| formula | case | theory | remark | result |
|---|---|---|---|---|
| near-interface Ga dangling bond with three As back-bonds at Al₂O₃/In₀.₅Ga₀.₅As(110) | 0.8 Å into the In0.5Ga0.5As from interface 2, the lower (110) face of In0.5Ga0.5As against Al2O3, total charge 0, reaction: Ga-H → H in one of that atom's back bonds | HISS | one path at one site in one model; the bonds that change differ from those named; not checked against measurements | barrier for the forward reaction 1.67 eV; activation energy of the reverse reaction 0.51 eV; ΔE_rxn 1.16 eV |
| HfO2/SiO2 on Si(110) | Si dangling bond (backed by three Si, a centre of the Pb family) near the interface, 0.8 Å into the Si from interface 4, the lower (110) face of Si against SiO2, total charge 0, reaction: Si• + H2 → Si-H + H | RPBE | one path at one site in one model; the released atom ends up bonded, not free; the same calculation in HSE06 missed its lab check | barrier for the forward reaction 0.49 eV; activation energy of the reverse reaction 0.49 eV; ΔE_rxn 0.00 eV |
| a Si dangling bond (backed by three Si) near the interface of SiO2 on Si(001) (model 3) | 0.8 Å into the Si from interface 2, total charge 0, reaction: Si• + HCl → Si-Cl + H | HSE06 | one path at one site in one model; the start was held apart, and is no minimum; the released atom ends up bonded, not free; may include a change elsewhere in the stack; not checked against measurements | barrier for the forward reaction 0.58 eV; ΔE_rxn -0.52 eV |
| near-interface Si dangling bond with three C neighbours at nitrided SiO₂ on the (0001) and (000-1) faces of 4H-SiC | 0.7 Å into the 4H-SiC from interface 1, the Si face, (0001), of 4H-SiC against nitrided SiO2, total charge 0, reaction: Si• + H2S → Si-SH + H | r2SCAN+rVV10 | one path at one site in one model; the bonds that change differ from those named; a doubtful saddle; no saddle lies above both ends; not checked against measurements | barrier for the forward reaction 0.17 eV |